Calculated properties

HSE06 gives F on O's site next to F on O's site in HfZrO4 in Pc (an ordered alloy, in its lowest form at each charge) (remark: the pair may not be bound; not checked against measurements) a relaxation volume at charge +2, Fermi level at the top of the valence band of 1.8 Å³, a relaxation volume at charge +2, Fermi level at the bottom of the conduction band of 5.3 Å³, a slope of defect formation energy vs. (001) biaxial tensile strain, charge state +2, Fermi level at VBM of -35 meV/% and a slope of defect formation energy vs. tensile strain, uniaxial stress along [100], charge +2, Fermi level at the valence band edge of -54 meV/%.
transition-state theory on r2SCAN+rVV10 (no better than guessing on published processes) gives the initial uptake of HfCl4 after the inhibitor 3-hexyne (100 Pa; a full layer wherever it stays) on bare W(110) versus amorphous SiO2 with 4.1 OH per nm² (precursor at 10 Pa) (remark: this method missed its lab check on sticking probabilities; first steps on ideal surfaces, not a film's selectivity; one patch of a glass that a learned potential made; the limits are for a further step that takes 1 s or no time; the slab has a lower form; this approach missed its lab check on selectivity; uptake on W(110) may be too low) a lower limit of log10 of the uptake-rate ratio W(110)/SiO2 at 150 °C of -27.2, a lower limit of log10 of the uptake-rate ratio W(110)/SiO2 at 250 °C of -25.5, a lower limit of log10 of the uptake-rate ratio W(110)/SiO2 at 350 °C of -24.2, a log10(uptake rate on W(110) / uptake rate on SiO2) at 150 °C, upper limit of -18.6, a log10(uptake rate on W(110) / uptake rate on SiO2) at 250 °C, upper limit of -16.0 and a log10(uptake rate on W(110) / uptake rate on SiO2) at 350 °C, upper limit of -14.3.
r2SCAN gives an In atom (with a share of the trapped electrons; neighbours O at 2.12, 2.15, 2.19 and 2.29 Å; nearest metal Ga at 2.53 Å; 1.76 Å from the defect) at an O vacancy holding one H (charge -1; as H on metal; the missing O was bonded to 1 In, 2 Ga and 1 Zn; nearest metals Ga at 1.6 Å, In at 1.8 Å, Ga at 2.1 Å, Zn at 2.6 Å and Zn at 3.6 Å) in amorphous In-Ga-Zn oxide (In:Ga:Zn = 1:2:1) (remark: not checked against measurements; a learned potential made the glass; metals trap two of the electrons, and in HSE06 such forms are almost never as stable as charge +1; without the cell's charged background, about 0.2 eV higher per unit of positive charge; with the core hole its sign may differ) an initial-state In 1s core-level shift (CLS) from the mean In binding energy in the defect-free film of -0.40 eV and an initial-state In 1s core-level binding energy shift relative to the same atom in the defect-free structure of -0.01 eV.
HSE06 gives As on Ga's site near the interface of Al2O3 on As-terminated In0.5Ga0.5As(001) (8.4 Å into the In0.5Ga0.5As from interface 2, the lower As-terminated (001) face of In0.5Ga0.5As against Al2O3, at a site bonded to 4 As) (remark: one site in one model) a M_tot (spin) for charge state +2 of 0.00 Bohr magnetons, an As–As bond length, the shortest bond of the As atom, in charge state +2 of 2.475 Å and an IAO charge of the As atom, charge state +2 of 0.33 e.
ωB97M-V//ωB97X-D3(BJ) predicts that electron-impact ion-pair formation from gas-phase InHI2 giving InI2⁺ and H⁻ (remark: not checked against measurements) has a thermochemical reaction threshold ΔE(0 K) of 9.35 eV.
rev-vdW-DF2//r2SCAN+rVV10 gives the reaction MoCl5 → MoCl4* + Cl* at a full inhibitor layer of tris(dimethylamino)(methyl)silane (bound by SiMe(NMe2)3 → SiC5H15N2* + C2H6N*; 1.3 per nm²), less one molecule per cell, on bare W(110) (1.48 nm² cell) (remark: not checked against measurements; other bonds change too) a ΔEr for forming the adsorbed products from the non-interacting reactants of -6.56 eV.
r2SCAN+rVV10 gives a free-standing rhombohedral (R3) HfO2(111) slab with 5 cation layers (indexed on a 5.1 × 5.1 × 5.1 Å cell, with 2 H2O taken up on each face per 44 Å² cell, faces named by its polarization as cut) (remark: not checked against measurements; the film left that phase as it relaxed, and what it became depends on the search) a slab energy in excess of the bulk crystal and free H2O at 0 K, divided by the total area of both surfaces of 0.176 J/m2 and an energy measured from the monoclinic (P21/c) bulk and a reservoir of free H2O at 0 K of 237.5 meV per cation.
optB88-vdW//r2SCAN+rVV10 predicts that an inhibitor layer of bis(dimethylamino)dimethylsilane (bound by SiMe2(NMe2)2 + H* → SiC4H12N* + C2H7N) on β-Si3N4(0001) slab carrying 6.0 OH and 6.0 NH surface groups per nm² (1.50 nm² cell) (remark: r2SCAN+rVV10 missed its lab check on layers' densities and losses; the slab has a lower form) has a saturation uptake per unit area, until sites run out or further molecules gain over 0.6 eV less than the first of 2.0 molecules per nm².